Computed values

r²SCAN+rVV10 shifted to the HSE06 gap gives tetragonal TlGa2I3 in I4/mmm a RI (long-wavelength limit) of 2.65, a high-frequency dielectric constant of 7.02, a refractive index at 589 nm of 3.02, a long-wavelength birefringence of 0.022, a Δn(589 nm) of 0.018 and a direct absorption edge (α = 1 μm⁻¹) of 2.22 eV.
r²SCAN shifted to the HSE06 gap gives tetragonal NaLi2Cl3 in I4/mmm a RI (long-wavelength limit) of 1.66, a high-frequency dielectric constant of 2.74, a refractive index at 589 nm of 1.68, a long-wavelength birefringence of 0.001, a Δn(589 nm) of 0.001 and an Abbe number of 50.
r²SCAN shifted to the HSE06 gap with spin–orbit coupling gives trigonal CsBiBeCl6 in P3 a RI (long-wavelength limit) of 1.79, a high-frequency dielectric constant of 3.21, a refractive index at 589 nm of 1.84, a long-wavelength birefringence of 0.072, a Δn(589 nm) of 0.083 and an Abbe number of 24.
r²SCAN shifted to the HSE06 gap gives CsRbK2Sb2O5 in Cm a RI (long-wavelength limit) of 1.78, a high-frequency dielectric constant of 3.17, a refractive index at 589 nm of 1.83, a long-wavelength birefringence of 0.071, a Δn(589 nm) of 0.083 and an Abbe number of 20.
r²SCAN+U shifted to the HSE06 gap gives monoclinic NiIr2F8 in C2/m a RI (long-wavelength limit) of 2.21, a high-frequency dielectric constant of 4.89, a refractive index at 589 nm of 2.56, a long-wavelength birefringence of 0.735, a Δn(589 nm) of 1.119 and a direct absorption edge (α = 1 μm⁻¹) of 2.13 eV.
r²SCAN shifted to the HSE06 gap predicts that orthorhombic NaSm2CuS4 in Cmcm has a RI (long-wavelength limit) of 2.42, a high-frequency dielectric constant of 5.86, a refractive index at 589 nm of 2.63, a long-wavelength birefringence of 0.126, a Δn(589 nm) of 0.140 and a direct absorption edge (α = 1 μm⁻¹) of 2.21 eV.
r²SCAN+rVV10 shifted to the HSE06 gap predicts that orthorhombic LaScSe3 in Pnma has a RI (long-wavelength limit) of 2.98, a high-frequency dielectric constant of 8.90, a refractive index at 589 nm of 3.57, a long-wavelength birefringence of 0.048, a Δn(589 nm) of 0.301 and a direct absorption edge (α = 1 μm⁻¹) of 1.90 eV.
r²SCAN+rVV10 shifted to the HSE06 gap predicts that trigonal Mg2Ga2Se5 in P-3m1 has a RI (long-wavelength limit) of 2.53, a high-frequency dielectric constant of 6.38, a refractive index at 589 nm of 2.73, a long-wavelength birefringence of 0.132, a Δn(589 nm) of 0.276 and a direct absorption edge (α = 1 μm⁻¹) of 2.11 eV.
r²SCAN+U shifted to the HSE06 gap gives monoclinic TiVO4 in P21/c a RI (long-wavelength limit) of 2.41, a high-frequency dielectric constant of 5.82, a refractive index at 589 nm of 2.61, a long-wavelength birefringence of 0.170, a Δn(589 nm) of 0.258 and a direct absorption edge (α = 1 μm⁻¹) of 2.39 eV.
r²SCAN+rVV10 shifted to the HSE06 gap predicts that monoclinic Cs2Cd3Cl8 in C2/m has a RI (long-wavelength limit) of 1.69, a high-frequency dielectric constant of 2.85, a refractive index at 589 nm of 1.71, a long-wavelength birefringence of 0.006, a Δn(589 nm) of 0.007 and an Abbe number of 40.
r²SCAN shifted to the HSE06 gap with spin–orbit coupling gives LiPbYF6 in P-31c a RI (long-wavelength limit) of 1.58, a high-frequency dielectric constant of 2.49, a refractive index at 589 nm of 1.60, a long-wavelength birefringence of 0.004, a Δn(589 nm) of 0.004 and an Abbe number of 45.
r²SCAN shifted to the HSE06 gap gives brannerite-type CdV2O6 in C2/m a RI (long-wavelength limit) of 2.31, a high-frequency dielectric constant of 5.33, a refractive index at 589 nm of 2.42, a long-wavelength birefringence of 0.233, a Δn(589 nm) of 0.271 and an Abbe number of 16.